{"compound": "orthorhombic PrOs₂B₂", "space_group": "Fddd", "method": "PBEsol", "rise of pressure for each kelvin at fixed volume and 300 K by PBEsol [MPa/K]": 2.42}
{"compound": "tetragonal SmThB₄C₄", "space_group": "P4/m", "method": "PBEsol", "rise of pressure for each kelvin at fixed volume and 300 K by PBEsol [MPa/K]": 2.70, "absolute value of the mean linear thermal expansion at 300 K by PBEsol [10⁻⁶/K]": 5.1}
{"compound": "tetragonal CaPtAs", "space_group": "I4₁md", "method": "PBEsol", "rise of pressure for each kelvin at fixed volume and 300 K by PBEsol [MPa/K]": 3.02}
{"compound": "marcasite-type ruthenium diphosphide", "space_group": "Pnnm", "method": "PBEsol", "rise of pressure for each kelvin at fixed volume and 300 K by PBEsol [MPa/K]": 2.94}
{"compound": "tetragonal PmRu₂P₂", "space_group": "I4/mmm", "method": "PBEsol", "rise of pressure for each kelvin at fixed volume and 300 K by PBEsol [MPa/K]": 4.22, "absolute value of the mean linear thermal expansion at 300 K by PBEsol [10⁻⁶/K]": 9.3}
{"compound": "cubic NaHgBi", "space_group": "F-43m", "method": "PBEsol", "rise of pressure for each kelvin at fixed volume and 300 K by PBEsol [MPa/K]": 2.43, "adiabatic warming under pressure at 300 K by PBEsol [K/GPa]": 14.2}
{"compound": "tetragonal LuAu₂Si₂", "space_group": "I4/mmm", "method": "PBEsol", "rise of pressure for each kelvin at fixed volume and 300 K by PBEsol [MPa/K]": 5.62}
{"compound": "ZrMoC2", "space_group": "P63/mmc", "method": "PBEsol", "rise of pressure for each kelvin at fixed volume and 300 K by PBEsol [MPa/K]": 3.91}
{"compound": "tetragonal SmB₂C₂", "space_group": "P4/mbm", "method": "PBEsol", "rise of pressure for each kelvin at fixed volume and 300 K by PBEsol [MPa/K]": 2.77}
{"compound": "orthorhombic Nd₃Bi₇", "space_group": "Cmmm", "method": "PBEsol", "rise of pressure for each kelvin at fixed volume and 300 K by PBEsol [MPa/K]": 2.89, "adiabatic warming under pressure at 300 K by PBEsol [K/GPa]": 10.6}
{"compound": "tetragonal NiMnN", "space_group": "P4/mmm", "method": "PBEsol", "rise of pressure for each kelvin at fixed volume and 300 K by PBEsol [MPa/K]": 4.45}
{"compound": "orthorhombic LiZn₂", "space_group": "Cmmm", "method": "PBEsol", "rise of pressure for each kelvin at fixed volume and 300 K by PBEsol [MPa/K]": 4.67, "product of the bulk modulus and the squared mean linear expansion at 300 K by PBEsol [J/(m³ K²)]": 40.9}
{"compound": "B1 niobium carbide", "method": "PBEsol", "rise of pressure for each kelvin at fixed volume and 300 K by PBEsol [MPa/K]": 5.37}
{"compound": "tetragonal Y₂PSe", "space_group": "I4₁/amd", "method": "PBEsol", "rise of pressure for each kelvin at fixed volume and 300 K by PBEsol [MPa/K]": 2.55, "absolute value of the change of pressure for each kelvin at fixed volume and 300 K by PBEsol [MPa/K]": 2.55}
{"compound": "AcRu2Si2", "space_group": "I4/mmm", "method": "PBEsol", "rise of pressure for each kelvin at fixed volume and 300 K by PBEsol [MPa/K]": 2.37, "absolute value of the mean linear thermal expansion at 300 K by PBEsol [10⁻⁶/K]": 7.2}
{"compound": "hexagonal HfZr₂S", "space_group": "P-6m2", "method": "PBEsol", "rise of pressure for each kelvin at fixed volume and 300 K by PBEsol [MPa/K]": 2.98, "absolute value of the change of pressure for each kelvin at fixed volume and 300 K by PBEsol [MPa/K]": 2.98}
{"compound": "tetragonal NbBe₂B₂", "space_group": "I4/mmm", "method": "PBEsol", "rise of pressure for each kelvin at fixed volume and 300 K by PBEsol [MPa/K]": 4.48}
{"compound": "tetragonal NaTmPb₂", "space_group": "P4/mmm", "method": "PBEsol", "rise of pressure for each kelvin at fixed volume and 300 K by PBEsol [MPa/K]": 2.58, "adiabatic warming under pressure at 300 K by PBEsol [K/GPa]": 14.3}
{"compound": "orthorhombic tantalum monoboride", "space_group": "Pnma", "method": "PBEsol", "rise of pressure for each kelvin at fixed volume and 300 K by PBEsol [MPa/K]": 4.32}
{"compound": "rhombohedral ZrNbC₂", "space_group": "R-3m", "method": "PBEsol", "rise of pressure for each kelvin at fixed volume and 300 K by PBEsol [MPa/K]": 4.60}
{"compound": "ThAlGeSi", "space_group": "Cmcm", "method": "PBEsol", "rise of pressure for each kelvin at fixed volume and 300 K by PBEsol [MPa/K]": 4.28}
{"compound": "monoclinic LaTbC₄", "space_group": "C2/m", "method": "PBEsol", "rise of pressure for each kelvin at fixed volume and 300 K by PBEsol [MPa/K]": 3.00}
{"compound": "AgZn7", "space_group": "Fm-3m", "method": "PBEsol", "rise of pressure for each kelvin at fixed volume and 300 K by PBEsol [MPa/K]": 7.33, "product of the bulk modulus and the squared mean linear expansion at 300 K by PBEsol [J/(m³ K²)]": 60.7}
{"compound": "rhombohedral Al₂BC", "space_group": "R-3m", "method": "PBEsol", "rise of pressure for each kelvin at fixed volume and 300 K by PBEsol [MPa/K]": 5.86}
{"compound": "trigonal InSnP", "space_group": "P3m1", "method": "PBEsol", "rise of pressure for each kelvin at fixed volume and 300 K by PBEsol [MPa/K]": 0.81}
{"compound": "tetragonal PrPaB₄C₄", "space_group": "P4/m", "method": "PBEsol", "rise of pressure for each kelvin at fixed volume and 300 K by PBEsol [MPa/K]": 2.68, "absolute value of the mean linear thermal expansion at 300 K by PBEsol [10⁻⁶/K]": 4.9}
{"compound": "orthorhombic ZnPd₂AuO₆", "space_group": "Cmmm", "method": "PBEsol", "rise of pressure for each kelvin at fixed volume and 300 K by PBEsol [MPa/K]": 3.97, "absolute value of the mean linear thermal expansion at 300 K by PBEsol [10⁻⁶/K]": 7.1}
{"compound": "Heusler Ru₂NbAl", "method": "PBEsol", "rise of pressure for each kelvin at fixed volume and 300 K by PBEsol [MPa/K]": 4.57}
{"compound": "rhombohedral ordered Zr₀.₅Ti₀.₅N", "space_group": "R-3m", "method": "PBEsol", "rise of pressure for each kelvin at fixed volume and 300 K by PBEsol [MPa/K]": 5.79}
{"compound": "tetragonal niobium diboride", "space_group": "I4₁/amd", "method": "PBEsol", "rise of pressure for each kelvin at fixed volume and 300 K by PBEsol [MPa/K]": 5.16}
{"compound": "MnP-type palladium monogermanide", "space_group": "Pnma", "method": "PBEsol", "rise of pressure for each kelvin at fixed volume and 300 K by PBEsol [MPa/K]": 5.05}
{"compound": "tetragonal MgHfN₂", "space_group": "I4₁/amd", "method": "PBEsol", "rise of pressure for each kelvin at fixed volume and 300 K by PBEsol [MPa/K]": 5.19}